DFT results

At the r2SCAN level, Zr5C3N2 (space group R-3m) shows an average volume per atom of 12.7 Å³/atom. According to r2SCAN+rVV10, SrSe2F10 (space group C2/c) has a layer height h from lowest to highest nucleus of 6.41 Å, a stacking period per layer in the parent crystal of 7.70 Å and a minimum interlayer atom–atom distance of 2.77 Å. According to r2SCAN, the neutral yttrium vacancy in Y3SbO7 (space group Cmcm) (site 8g at 0.23 0.27 0.25, Y-rich) has an E_form of 13.24 eV. At the HSE06 level, the (001) surface of CaTiF5 (space group C2/c) (ending in half a plane of CaF over F, from the bulk band edges) shows an ionisation energy of 6.61 eV. According to r2SCAN with HSE06 band edges, the nitrogen vacancy in ordered Ga0.25Al0.75N (space group Cm) (site 2a at 0.44 0 0.76) has a no. of unpaired e⁻ (charge +3) of 0.00, a no. of unpaired e⁻ (charge +2) of 1, a no. of unpaired e⁻ (charge +1) of 0.00, a no. of unpaired e⁻ (charge 0) of 1 and a no. of unpaired e⁻ (charge -1) of 0.00. At the r2SCAN with HSE06 band edges level, N on S's site in ZnInPS (space group R3m) (in the growth that favours it most) shows a formation energy E_f of the defect with charge 0 for a Fermi level at the top of the valence band of 2.41 eV and a formation energy E_f of the defect with charge -1 for a Fermi level at the top of the valence band of 2.46 eV. According to r2SCAN, the (010) Y4C7 surface (space group P2_1/c) (outermost layer Y, subsurface Y and C, from the bulk band edges) has a conduction band minimum below the vacuum level of 2.82 eV. According to r2SCAN+rVV10, the (110) CdAs2 surface (space group I4_122) (outermost layer half a plane of Cd, subsurface 2 As) has an average surface energy of 0.66 J m⁻² and an average of the principal surface stresses (mean of both faces, tension positive) of -0.3 N/m. According to r2SCAN+rVV10 with HSE06 band edges, the germanium vacancy in Cu2CdGeTeSe3 (space group Cm) (in the growth that favours it most) has a formation energy E_f of the defect with charge +2 for a Fermi level at the top of the valence band of 2.12 eV, a formation energy E_f of the defect with charge -1 for a Fermi level at the top of the valence band of 2.85 eV, a formation energy E_f of the defect with charge -2 for a Fermi level at the top of the valence band of 3.45 eV and a formation energy E_f of the defect with charge -3 for a Fermi level at the top of the valence band of 4.69 eV. At the HSE06 level, a magnesium-on-hafnium substitution neighboring a tungsten-on-hafnium substitution in ordered Hf0.5Zr0.5O2 (space group Pc) (an ordered alloy) shows a trap level E_t − E_v (2-/3-) of 4.93 eV and a trap depth E_c − E_t (2-/3-) of 0.65 eV. According to r2SCAN+rVV10, IrWTe4 (space group Cm) has an average volume per atom of 26.5 Å³/atom. According to r2SCAN, the (101) La3Ta2N5Se2 surface (space group I4/mmm) (outermost layer half a plane of La, subsurface N, from the bulk band edges) has a conduction band minimum below the vacuum level of 3.11 eV.